Ge3Hf5 (#193) (r2SCAN-relaxed structure) was studied in LAK, where its Sharvin conductance per unit area through the (0001) plane equals 0.391 ×10¹⁵ S/m², its Sharvin conductance per unit area through the (10-10) plane equals 0.253 ×10¹⁵ S/m², its Sharvin conductance per unit area through the (11-20) plane equals 0.250 ×10¹⁵ S/m² and its Sharvin conductance per unit area through the (10-11) plane equals 0.362 ×10¹⁵ S/m². Within transition-state theory on HSE06-D3(BJ)//r²SCAN+rVV10, the etch step (*N)2(*NH)Si(SH) + H2O(g) → (*N)2Si(OH)(SH)···*NH2 (H2O adding across the Si-N back bond (to *NH)) on β-Si3N4(0001) with surface group densities of 6.0 nm⁻² for NH2 and 6.0 nm⁻² for NH (1.50 nm² surface cell) (remark: r2SCAN+rVV10 missed its lab check on barriers) is found to have a log10 of the forward rate per vacant site (s⁻¹) from the gas at a reactant partial pressure of 1 Torr and 25 °C of -22.9, a log10 of the forward rate per vacant site (s⁻¹) from the gas at a reactant partial pressure of 1 Torr and 250 °C of -12.4, a log10 of the forward rate per vacant site (s⁻¹) from the gas at a reactant partial pressure of 1 Torr and 600 °C of -6.7, a log10 of the forward rate constant (s⁻¹) at 25 °C, starting from the adsorbed reactant of -18.4, a log10 of the forward rate constant (s⁻¹) at 250 °C, starting from the adsorbed reactant of -5.5 and a log10 of the forward rate constant (s⁻¹) at 600 °C, starting from the adsorbed reactant of 1.4. Within r²SCAN+rVV10, the band of the Si-O stretch of OH bonded to Si (mixed with the motion of the slab's own bonds; 3 modes per cell) at the reacting site before the step O-H* + Si(nPr)(OMe)3 → O-Si(nPr)(OMe)2* + MeOH on amorphous SiO2 surface carrying 4.1 × 10¹⁴ OH/cm² (cell area 1.5 nm²) (remark: one small patch, and a learned potential made the glass; less sure, as it couples to atoms that were held) is found to have a portion of the band attributable to the stated motion of 67 %. Within harmonic transition-state theory on r²SCAN+rVV10//rev-vdW-DF2, Al(CH3)Br(ads) → Al(CH3)(ads) + Br(ads) on Al-terminated Al3Ta(110) (remark: the same calculation in rev-vdW-DF2 missed its lab check on barriers; the saddle has no imaginary mode on a rigid slab) is found to have a log10 of the forward rate constant in s⁻¹ at 200 °C of 8.6, a log10 of the forward rate constant in s⁻¹ at 300 °C of 9.4, a log10 of the forward rate constant in s⁻¹ at 400 °C of 9.9 and a log10 of the reverse rate constant in s⁻¹ at 300 °C, per site at unit coverages of 12.8. Within r²SCAN+rVV10//rev-vdW-DF2, CH3C(CH3)O adsorbed on the Co (0001) facet (remark: the same calculation in rev-vdW-DF2 missed its lab check) is found to have an adsorption energy E_ads (negative = bound) of -1.22 eV and a reaction energy to form it from the gases CH4, H2O and H2 of 2.01 eV. The etch step *Hf + *OH + HF(g) + NH3(g) → *Hf-F + H2O(g) + NH3(g) (HF turning OH into H2O, with NH3 as the proton's relay) on monoclinic HfO2(-111) hydroxylated with 2.3 terminal OH, 2.3 bridging OH and 2.3 H2O per nm² (1.31 nm² surface cell) was studied in RPBE//r²SCAN+rVV10 (remark: not checked against measurements; the product is barely a minimum), where its reaction energy with products still adsorbed, relative to the separated reactants equals -1.08 eV. Within harmonic transition-state theory on optB88-vdW//rev-vdW-DF2, *N2H4 → *NH2NH + *H on Mo(110) predosed with fluorine to 10.7 atoms nm⁻² (surface cell area 1.12 nm²) (remark: the same calculation in rev-vdW-DF2 missed its lab check on clean surfaces' barriers; the layer has a lower arrangement that the search missed; the layer rearranges into a higher form than its reference, and a lower one may exist) is found to have a log10 of the forward rate constant in s⁻¹ at 200 °C of 2.3, a log10 of the forward rate constant in s⁻¹ at 300 °C of 4.2, a log10 of the forward rate constant in s⁻¹ at 400 °C of 5.6 and a log10 of the reverse rate constant in s⁻¹ at 300 °C, per site at unit coverages of -2.4. Within r2SCAN meta-GGA, a Zn atom (bonded to 4 O at 1.89 to 2.14 Å) in amorphous gallium-zinc oxide (1:2 Ga:Zn) (quenched sample no. 1, free of defects) (remark: such values missed their lab check; a learned potential made the glass) is found to have an electric quadrupole interaction constant C_Q(⁶⁷Zn) of 25.8 MHz and a quadrupolar asymmetry parameter ηQ of 0.80. Within r²SCAN+rVV10//rev-vdW-DF2, the reaction RhCl(PF3)2(g) + 1/4 CH3OH(g) + 1/8 O2(g) → Rh(s) + 2 PF3(g) + 1/4 CO2(g) + HCl(g) (remark: this method missed its lab check, putting depositions too far uphill) is found to have a reaction energy (electronic) of 0.00 eV, a Gibbs reaction energy at 200 °C, all gases at 1 bar each of -1.42 eV, a Gibbs reaction energy at 300 °C, all gases at 1 bar each of -1.68 eV and a Gibbs reaction energy at 400 °C, all gases at 1 bar each of -1.93 eV. An O atom (bonded to 2 In and 1 Zn; 2.95 Å from the defect) at an O vacancy (charge 0; the missing O was bonded to 1 In, 1 Ga and 2 Zn; nearest metals Ga at 1.6 Å, Zn at 1.8 Å, In at 2.2 Å, Zn at 2.6 Å and Ga at 3.5 Å) in reduced-density amorphous InGaZnO4 (ρ = 5.53 g cm⁻³) was studied in LAK on r²SCAN geometries (remark: such values missed their lab check; a learned potential made the glass), where its ¹⁷O quadrupole coupling constant (C_Q) equals 4.55 MHz. A Ga atom (bonded to 5 O; to 4 O without the defect; 2.41 Å from the defect) at interstitial H (charge +1; as a hydroxyl; nearest metals Ga at 2.4 Å, Ga at 2.5 Å, Ga at 2.8 Å, Ga at 3.3 Å and Ga at 3.3 Å) in Ga2O3 in the amorphous state was studied in LAK on r²SCAN geometries (remark: such values missed their lab check; a learned potential made the glass; includes a lasting rearrangement of the glass; the sign means little, as η is near 1), where its ⁷¹Ga C_Q equals -20.2 MHz. Within r²SCAN + T-matrix and Boltzmann transport, a Sn substitutional on Si in zinc-blende GeSi (ordered cell, neutral defect density 1e20 cm⁻³) (remark: this method missed its lab check; the real, disordered material conducts heat much less well) is found to have a reduction in lattice thermal conductivity at 300 K of 59 % and an additional thermal resistivity at 300 K of 11 m K/kW. Within r2SCAN meta-GGA, Ti_Ga + H near the interface of amorphous HfO2 on amorphous InGa3Zn2O8 (in the amorphous InGa3Zn2O8, 3.0 Å away from interface 1) (remark: one site in one model; includes a wider rearrangement of the stack; not checked against measurements) is found to have a binding energy Eb referenced to an isolated H atom, positive for a bound state, for the Fermi level at the valence band maximum of amorphous InGa3Zn2O8 of 4.95 eV, a dissociation energy for release of a free H atom, EF at midgap of a-InGa3Zn2O8 of 4.09 eV and an energy gain on capture of a free H atom (positive if bound), Fermi level at the a-InGa3Zn2O8 conduction band minimum of 3.24 eV. the reaction AlI* + H* → Al* + HI* on Al-terminated Al3Ti(110) was studied in optB88-vdW//rev-vdW-DF2 (remark: this method puts whole depositions too far uphill), where its ΔrE for separately adsorbed species equals 1.59 eV. Within PBEsol+SOC + Landauer transport, the fcc Ir(111) / C2/m CuAl(010) junction (listed from the bottom up, matched at 21:2 surface cells, strained by up to 1.6%, each crystal's close-packed rows turned from the last one's by 3°) (remark: the same calculation in r2SCAN missed its lab check on sharp joins of pure metals; an idealized interface) is found to have an area-normalized resistance of 1.35 fΩ m², an electron reflection coefficient R (mean), bottom Ir side incidence of 77.0 %, a mean electron reflection probability, upper CuAl side of 35.2 % and an area-normalized Landauer conductance of 0.4165 ×10¹⁵ S/m². A missing N atom complexed with a P substitutional on N in wurtzite gallium nitride (defect charge of +1) was studied in r2SCAN meta-GGA (remark: such values missed their lab check, which had only other elements), where its initial-state Ga 2p core-level binding energy shift relative to the pristine crystal for an atom 1.3 Å from the defect center equals 0.92 eV, its initial-state Ga 2p core-level binding-energy shift relative to the perfect crystal, averaged over 2 atoms 2.6 Å from the defect center equals 1.15 eV, its initial-state Ga 2p core-level binding-energy shift relative to the perfect crystal, averaged over 2 atoms 2.8 Å from the defect center equals 0.42 eV, its initial-state Ga 2p core-level binding energy shift relative to the pristine crystal for an atom 3.3 Å from the defect center equals 0.83 eV and its initial-state Ga 2p core-level binding energy shift relative to the pristine crystal for an atom 3.6 Å from the defect center equals 0.39 eV. Within r²SCAN ΔSCF, a N substitutional on P in ZB indium phosphide (charge 0, atom: In with 1 N at 2.25 Å and 3 P at 2.59 Å, 2.2 Å from the defect) (remark: such values missed their lab check, which had only other elements; one k-point can split like atoms by about 0.3 eV) is found to have an In 3d core-level binding energy shift from the defect-free crystal of 0.13 eV, an initial-state contribution to the In 3d core-level shift relative to the perfect crystal of 0.05 eV and a final-state relaxation contribution to the In 3d BE shift from the perfect-lattice value of 0.08 eV. Within optB86b-vdW, 1L MoSSe (Se-Mo-S, Se side down) on 1L MoSe2 in the AbA BcB configuration (site order bottom to top, uppercase = anion, coherently strained layers) (remark: not checked against measurements) is found to have an out-of-plane potential difference (top minus bottom, in vacuum) of -789.0 mV, a wavenumber of the rigid-layer shear mode of 17.9 1/cm and an out-of-plane rigid-layer mode frequency of 30.3 1/cm. Within rev-vdW-DF2, the reaction Ir(EtCp)(CO)2* → Ir(EtCp)(CO)* + CO* on Ir(111) (remark: this method missed its lab check) is found to have an activation energy from the adsorbed reactant of 0.19 eV and a transition-state level on the energy profile, with the gas-phase reactant as zero of -3.44 eV. a free pair of neutral ruthenium and platinum atoms (vs. Ecm, classical scattering on the repulsive part of V(r), lowest state found) was studied in scalar-relativistic r²SCAN (remark: not checked against measurements), where its momentum-transfer cross section at 100 eV equals 4.97 Å², its momentum-transfer cross section at 300 eV equals 3.36 Å², its momentum-transfer cross section at 1000 eV equals 2.02 Å² and its momentum-transfer cross section at 3000 eV equals 1.14 Å². An In atom (bonded to 5 O; 2.82 Å from the defect) at interstitial H (charge +1; as a hydroxyl; nearest metals In at 2.6 Å, In at 2.6 Å, In at 2.7 Å, In at 2.8 Å and Zn at 3.5 Å) in non-crystalline In–Ga–Zn oxide with [In]:[Ga]:[Zn] = 5:1:6 was studied in r2SCAN meta-GGA (remark: such values missed their lab check, which had only other elements; a learned potential made the glass; includes a lasting rearrangement of the glass), where its ¹¹⁵In nuclear quadrupole coupling constant (C_Q) equals 196 MHz and its quadrupolar asymmetry parameter ηQ equals 0.40. Gd-substituted polar orthorhombic ZrO2 with Gd on 6.25% of cation sites and 1.56% of the O sites vacant to compensate it ((001) film, +2% biaxial strain, Zr30Gd2O63 SQS cell, homogeneous polarization switching via the tetragonal phase) was studied in r2SCAN meta-GGA (remark: not checked against measurements; the tetragonal structure is no minimum here, so the path may pass by others), where its relative energy of the reversed state (initial state = 0, dopants not redistributed) equals 11.7 meV per formula unit and its Psp (half the switching charge along c) equals 38.4 μC/cm2. An O atom (bonded to 3 In and 1 Ga; 3.74 Å from the defect) at an O vacancy (charge 0; the missing O was bonded to 1 In and 2 Ga; nearest metals Ga at 2.0 Å, In at 2.1 Å, Ga at 2.3 Å, In at 2.4 Å and In at 3.2 Å) in amorphous indium-gallium oxide (2:1 In:Ga) was studied in HSE06 on r²SCAN geometries (remark: such values missed their lab check; a learned potential made the glass), where its ¹⁷O quadrupole coupling constant (C_Q) equals -1.78 MHz. Within LAK on r²SCAN geometries, a Ga atom (bonded to 4 O; 2.28 Å from the defect) at interstitial H (charge -1; as a hydroxyl; nearest metals Ga at 2.3 Å, Ga at 2.8 Å, In at 2.9 Å, Zn at 2.9 Å and In at 3.3 Å) in non-crystalline In–Ga–Zn oxide with [In]:[Ga]:[Zn] = 2:2:1 (remark: such values missed their lab check; a learned potential made the glass; metals trap two of the electrons, and in HSE06 such forms are almost never as stable as charge +1; includes a lasting rearrangement of the glass) is found to have a ⁷¹Ga C_Q of -15.4 MHz. Within r2SCAN meta-GGA, (111) cleavage through a layer of substitutional P on Si sites in silicon (#227) (1 P per 4 primitive in-plane unit cells (planar density 1.95 × 10¹⁴ cm⁻²), electrically neutral cell, fracture plane between layers initially 2.36 Å apart) (remark: not checked against measurements) is found to have a change in rigid work of separation per P atom relative to the pure crystal of -1.55 eV, a theoretical cohesive strength for rigid-block separation of 19.3 GPa and a relative change in cohesive strength (peak traction) vs. the pure crystal of -13.0 %. the reaction SiI* → I* + Si* on Si-terminated PtSi(011) (axes b < a < c) was studied in RPBE//rev-vdW-DF2, where its activation energy from the adsorbed reactant equals 0.14 eV. ScNi2In (Fm-3m) ((110) top surface, current in that plane and perpendicular to [1-10], single crystal with fully diffuse surfaces) was studied in r²SCAN + a Boltzmann size-effect model (remark: not checked against measurements; its bulk resistivity comes from a calculation that missed its lab check), where its square-wire resistivity at 295 K and 5 nm linewidth equals 25.9 μΩ-cm, its square-wire resistivity at 295 K and 10 nm linewidth equals 20.5 μΩ-cm and its square-wire resistivity at 295 K and 20 nm linewidth equals 17.6 μΩ-cm. the gas-phase reaction Hf(NH2)(OMe)3 → Hf(OMe)3 + NH2 was studied in a collision-limit estimate on PBE0-D3(BJ) (remark: not checked against measurements), where its log10 of the upper limit to the high-pressure-limit rate constant (s⁻¹) at 200 °C equals -26.6, its log10 of the upper limit to the high-pressure-limit rate constant (s⁻¹) at 300 °C equals -18.6 and its log10 of the upper limit to the high-pressure-limit rate constant (s⁻¹) at 400 °C equals -13.0. Within RPBE on rescaled rev-vdW-DF2 geometries, Mg in place of one Pt atom in the top plane of the Pt(111) surface (remark: the same calculation in rev-vdW-DF2 missed its lab check on pure metals) is found to have an E_sub (Mg replacing Pt, solid Mg and Pt as references) of -2.18 eV and a segregation energy E_seg with respect to the same type of site at a depth of 4.6 Å (negative if this site is favoured) of 0.28 eV. Within optB88-vdW//rev-vdW-DF2, Ti(N(CH3)2)Cp adsorbed on N/Ti-terminated TiN(100) (remark: the same calculation in rev-vdW-DF2 missed its lab check) is found to have a formation energy relative to Ti(s), CH4(g), NH3(g) and H2(g) of 4.61 eV. Within transition-state theory with Eckart tunneling on ωB97M-V//ωB97X-D3(BJ), the gas-phase ligand-exchange reaction TiBr4 + Zn(C2H5)2 → Ti(C2H5)Br3 + Zn(C2H5)Br (remark: not checked against measurements; part of the path wasn't followed, so the barrier may be higher; overstated, as the saddle lies below the reactants) is found to have a log10 k_HPL at 100 °C (k in cm³/molecule/s) of -16.0, a log10 k_HPL at 200 °C (k in cm³/molecule/s) of -15.8, a log10 k_HPL at 300 °C (k in cm³/molecule/s) of -15.7 and a log10 k_HPL at 400 °C (k in cm³/molecule/s) of -15.6. Within HSE06 on r²SCAN+rVV10 geometries, a 3-layer stack of WSi2N4 in AbBcBbA CaAbAaC AbBcBbA stacking (atomic planes listed from the bottom, A/B/C for anions and a/b/c for cations) (remark: not checked against measurements) is found to have a contribution of layer 2 from the bottom to the conduction band minimum of 0.00 % and a contribution of layer 3 from the bottom to the conduction band minimum of 50 %.